{"formula": "Xe", "sg": "Fm-3m", "case": "4 GPa", "expt.": "Xe (fcc, Fm-3m) at ambient pressure: band gap = 9.3 eV", "xc": "GAM", "theoretical band gap [eV]": 6.4}
{"formula": "vanadium boride V5B6", "sg": "Cmmm", "case": "under biaxial strain of -1.2% in the (001) plane", "xc": "r2SCAN", "DOS within ~0.4 eV of EF [states/eV per atom]": 0.346, "ΔE vs. the undeformed cell [meV per atom]": 5.530, "average of the two in-plane principal stresses (tension taken as positive) [GPa]": -8.565}
{"formula": "sodium scandium indium chloride Na2ScInCl6", "sg": "R3", "case": "uniaxial strain ε = +2.25% along [1-100]", "xc": "HSEsol", "theoretical band gap [eV]": 3.7}
{"formula": "Fe4IrCd5", "sg": "P4/mmm", "xc": "MS-B86bl", "DOS within ~0.2 eV of EF [states/eV per atom]": 0.535, "degree of spin polarisation around EF [%]": -33.58, "max. atomic spin moment ms [Bohr magnetons]": 2.860}
{"formula": "PbMgSn3Se2Te3", "sg": "Amm2", "case": "+0.5% biaxial strain in the (001) plane", "xc": "r2SCAN", "remark": "doubtful", "ΔE vs. the undeformed cell [meV per atom]": 0.516}
{"formula": "intermetallic SrAu3Ga", "sg": "P4/nmm", "xc": "r2SCAN", "theoretical band gap [eV]": 0.0}
{"formula": "intermetallic Rh4Co5", "sg": "I4/mmm", "xc": "PET-OMat-S (machine-learned potential)", "remark": "without LO-TO splitting", "highest Γ-point phonon frequency [1/cm]": 240}
{"formula": "magnesium cadmium selenide MgCd5Se6", "sg": "C222", "xc": "PBEsol", "electron effective mass m* [mₑ]": 0.08}
{"formula": "wolframite-type MnMoO4", "case": "under biaxial strain of -1.5% in the (001) plane", "expt.": "unstrained MnMoO4 (α, C2/m): density = 4.05 g/cm³ (297 K, pycnometry)", "xc": "r2SCAN", "unit-cell parameter a [Å]": 4.685, "length of lattice vector b [Å]": 5.645, "lattice parameter c [Å]": 5.013, "density ρ [g/cc]": 5.383, "average distance from each atom to its closest neighbor [Å]": 1.872, "shortest Mo–X distance (X in the first shell) [Å]": 1.793}
{"formula": "niobium vanadium chromium nitride Nb2VCr2N5", "sg": "R3m", "xc": "MACE-MPA-0 (machine-learned potential)", "VRH shear modulus G [GPa]": 89.80, "polycrystalline Young's modulus (Hill) [GPa]": 241.0, "c11 [GPa]": 371.2, "c12 [GPa]": 195.2, "c13 [GPa]": 197.1, "c33 [GPa]": 364.1}
{"formula": "calcium scandium silver sulfide Ca2ScAgS4", "sg": "P2/m", "xc": "PBEsol", "remark": "doubtful", "electron effective mass m* [mₑ]": 0.54}
{"formula": "thallium tungsten bromide Tl2WBr6", "sg": "Fm-3m", "xc": "r2SCAN", "mean atomic volume [A^3/atom]": 31}
{"formula": "Ag2MgSiO4", "sg": "I-4", "case": "at 4 GPa", "xc": "DD-RSH-CAM", "theoretical band gap [eV]": 3.8}
{"formula": "BaTiO3", "sg": "Amm2", "case": "+3% shear strain between [010] and [100]", "xc": "r2SCAN", "remark": "doubtful", "hole conductivity effective mass (directional harmonic mean) [mₑ]": 1.278}
{"formula": "intermetallic ScPt6Ag", "sg": "P4/mmm", "case": "under biaxial strain of +0.8% in the (001) plane", "xc": "LDA", "mean atomic volume [A^3/atom]": 15}
{"formula": "Sc2TiInO6", "sg": "R3", "case": "at 2 GPa", "xc": "r2SCAN", "DOS within ~0.2 eV of EF [states/eV per atom]": 0.350, "degree of spin polarisation around EF [%]": 100, "max. atomic spin moment ms [Bohr magnetons]": 0.782}
{"formula": "Ru5CuAl6", "sg": "Cmmm", "xc": "r2SCAN", "mean atomic volume [A^3/atom]": 13}
{"formula": "yttrium scandium oxide YScO3", "sg": "Pnma", "case": "uniaxial strain ε = +0.5% along [100]", "xc": "r2SCAN", "mean atomic volume [A^3/atom]": 12}
{"formula": "CaMn2Sb2", "sg": "P-3m1", "case": "+3% biaxial strain in the (0001) plane", "xc": "PBEsol", "remark": "not the ground state", "net spin moment [μB/atom]": 1.3}
{"formula": "calcium rhodium chloride CaRhCl6", "sg": "R-3", "case": "[0001], [11-20] shear strain component = +3.38%", "xc": "PET-MAD-S 1.6 (machine-learned potential)", "ΔE vs. the undeformed cell [meV per atom]": 1.558, "shear stress σs [GPa]": 0.604}
{"formula": "Sb4N6Se", "sg": "Pnnm", "xc": "r2SCAN", "electron effective mass m* [mₑ]": 0.29}
{"formula": "intermetallic Cu2Au6In", "sg": "Immm", "xc": "BLYP", "remark": "doubtful: it includes the strain energy of another functional's geometry", "formation energy [eV per atom]": 0.0}
{"formula": "C20H20F6O4PS12", "sg": "P-1", "case": "+1.5% [010] uniaxial strain, lateral dimensions fixed", "xc": "r2SCAN+D3(BJ)", "average distance from each atom to its closest neighbor [Å]": 1.326, "shortest H–X distance (X in the first shell) [Å]": 1.085, "largest H–ligand distance in the first coordination shell [Å]": 1.097}
{"formula": "N", "sg": "Immm", "case": "at 1.5 GPa", "expt.": "N2 (solid) at ambient pressure: refractive index = 1.22 (at 488 nm, 60 K)", "xc": "HSE06+BSE", "exciton binding energy (lowest direct state) [eV]": 5.619, "spectral position of the lowest-energy bright exciton [eV]": 7.527, "BSE refractive index at 589 nm": 1.471}
{"formula": "yttrium gold silicide YAuSi", "sg": "P63/mmc", "case": "at the lattice parameters of YCuSi", "xc": "PET-OMat-S (machine-learned potential)", "c44 [GPa]": 73.11, "Poisson's ratio (Voigt–Reuss–Hill average)": 0.307, "longitudinal wave velocity of the polycrystalline aggregate [km/s]": 5.145, "transverse acoustic velocity vT in polycrystalline form [km/s]": 2.714, "elastic Debye temperature θD [K]": 341.4}
{"formula": "thortveitite-type In2Si2O7", "case": "+2% [001] uniaxial strain, lateral dimensions fixed", "xc": "PBEsol", "average distance from each atom to its closest neighbor [Å]": 1.732, "shortest Si–X distance (X in the first shell) [Å]": 1.625, "largest Si–ligand distance in the first coordination shell [Å]": 1.653}
{"formula": "Sr3Bi2O8", "sg": "R-3m", "xc": "PBE0", "theoretical band gap [eV]": 3.6}
{"formula": "intermetallic CoPt5", "sg": "C2/m", "case": "16 GPa", "xc": "LDA+SOC", "net spin moment [μB/atom]": 0.5}
{"formula": "ordered In0.8Al0.2P0.8Sb0.2", "sg": "R3m", "case": "uniaxial strain ε = +1% along [0001]", "xc": "MACE-MPA-0 (machine-learned potential)", "ΔE vs. the undeformed cell [meV per atom]": 0.732, "applied uniaxial stress (σ > 0 for tension) [GPa]": 0.863}
{"formula": "scandium copper oxide ScCu2O4", "sg": "I41/a", "xc": "PBEsol+SOC", "DOS within ~0.4 eV of EF [states/eV per atom]": 0.417, "max. atomic spin moment ms [Bohr magnetons]": 0.208, "maximum absolute m_orb over all atomic sites [Bohr magnetons]": 0.008}
{"formula": "Na2BiFeO4", "sg": "P2/m", "case": "on the lattice of Na2TlFeO4", "xc": "PBEsol", "net spin moment [μB/atom]": 0.0}
{"formula": "Li2HgGeS3Se", "sg": "Cm", "xc": "AM05", "formation energy [eV per atom]": -0.7}